DFT results

optB88-vdW predicts that ZnMgO2 (Imma, No. 74) (remark: doubtful: it includes the strain energy of another functional's geometry) has a formation energy from the elements of -2.38 eV atom⁻¹.
DFT-r2SCAN gives ZnCdCu2O4 (P4/mmm, No. 123) (remark: doubtful: it includes the strain energy of another functional's geometry) a formation energy from the elements of -0.88 eV atom⁻¹.
DFT-PBEsol predicts that Bi2Mg2Ca (P-3m1, No. 164) has a formation energy from the elements of -0.58 eV atom⁻¹.
PET-OMat-S (machine-learned potential) gives Ni3Fe (Pmmn) a formation energy from the elements of -0.07 eV atom⁻¹.
DFT-PBEsol gives NbS2F (Amm2, No. 38) a formation energy from the elements of -1.29 eV atom⁻¹.
DFT-r2SCAN predicts that V3HfC4 (C2/m, No. 12) has a formation energy from the elements of -0.66 eV atom⁻¹.
PET-OMat-S (machine-learned potential) gives Co3ZrSi4 (Pmm2, No. 25) a formation energy from the elements of -0.38 eV atom⁻¹.
DFT-r2SCAN predicts that magnesium metastannate (R-3, No. 148) (ordered, space group R-3, 62% unlike pairs) (remark: doubtful: it includes the strain energy of another functional's geometry) has a formation energy from the elements of -2.27 eV atom⁻¹.
DFT-PBEsol predicts that Cd8S2Se3Te3 (Pm) has a formation energy from the elements of -0.43 eV atom⁻¹.
DFT-PBEsol predicts that Al2YSi2 (P-3m1, No. 164) has a formation energy from the elements of -0.41 eV atom⁻¹.
DFT-PBE gives MoW2NbS8 (Pmm2, No. 25) (remark: doubtful: it includes the strain energy of another functional's geometry) a formation energy from the elements of -0.89 eV atom⁻¹.
PBE+D3(BJ) gives Mo2WTaS8 (Pmm2, No. 25) a formation energy from the elements of -1.03 eV atom⁻¹.
DFT (LDA) gives IGZO (R3m, No. 160) a formation energy from the elements of -2.00 eV atom⁻¹.
DFT-PBE predicts that AuAsSn2O6 (Pmm2, No. 25) has a formation energy from the elements of -0.91 eV atom⁻¹.
DFT-PBEsol gives Si5Ge7 (Cm, No. 8) a formation energy from the elements of 0.02 eV atom⁻¹.
PET-OMAD-S (machine-learned potential) predicts that PbCdLa2 (Amm2, No. 38) has a formation energy from the elements of -0.44 eV atom⁻¹.
PET-MAD-S 1.6+D3(BJ) (machine-learned potential) predicts that Bi3SbSe3Te3 (R3m, No. 160) has a formation energy from the elements of -0.34 eV atom⁻¹.
PW91 predicts that IrNi3Si8 (P4/mmm) (remark: doubtful: it includes the strain energy of another functional's geometry) has a formation energy from the elements of -0.38 eV atom⁻¹.
PET-OMAD-S (machine-learned potential) predicts that HgCdSTe (Pmm2, No. 25) has a formation energy from the elements of -0.30 eV atom⁻¹.
DFT-PBEsol gives SnPb2S2Se (Imm2, No. 44) a formation energy from the elements of -0.51 eV atom⁻¹.
DFT-PBE gives Ni11CoY2P7 (Pm, No. 6) a formation energy from the elements of -0.79 eV atom⁻¹.
SCAN predicts that LaCrTeO6 (P-31c) (remark: doubtful: it includes the strain energy of another functional's geometry) has a formation energy from the elements of -2.47 eV atom⁻¹.
DFT (LDA) gives TiW2HfO8 (Cmm2, No. 35) (remark: doubtful: it includes the strain energy of another functional's geometry) a formation energy from the elements of -2.85 eV atom⁻¹.
rev-vdW-DF2 predicts that SnMoS4 (P2/m) has a formation energy from the elements of -0.55 eV atom⁻¹.
r²SCAN+D3(BJ) gives ZnSiCl6 (R-3, No. 148) (remark: doubtful: it includes the strain energy of another functional's geometry) a formation energy from the elements of -1.17 eV atom⁻¹.
DFT (LDA) gives MoTiN (I41md, No. 109) (remark: doubtful: it includes the strain energy of another functional's geometry) a formation energy from the elements of -1.12 eV atom⁻¹.
vdW-DF-cx predicts that CoAgP4 (P21/c) has a formation energy from the elements of -0.14 eV atom⁻¹.
optB88-vdW predicts that PbSiCSn (P3m1, No. 156) (remark: doubtful: it includes the strain energy of another functional's geometry) has a formation energy from the elements of 0.48 eV atom⁻¹.
PET-MAD-S 1.6+D3(BJ) (machine-learned potential) predicts that Al2NP (P-6m2) (remark: doubtful: it relaxed to a cell whose proportions differ from the given one's by over 8%) has a formation energy from the elements of 0.09 eV atom⁻¹.
DFT-r2SCAN gives PtZrSe4 (P21/m, No. 11) (remark: doubtful: it includes the strain energy of another functional's geometry) a formation energy from the elements of -0.98 eV atom⁻¹.
DFT (LDA) gives As2YB3N6 (P3m1, No. 156) (remark: doubtful: it includes the strain energy of another functional's geometry) a formation energy from the elements of -0.20 eV atom⁻¹.
DFT-PBEsol gives HgCsSe (Cmcm, No. 63) a formation energy from the elements of -0.43 eV atom⁻¹.